Calculated properties

| compound | space group | theory | average volume per atom [A^3/atom] |
|---|---|---|---|
| trigonal In₂Ga₃AlP₆ | P3m1 | GFN1-xTB (tight binding) | 23 |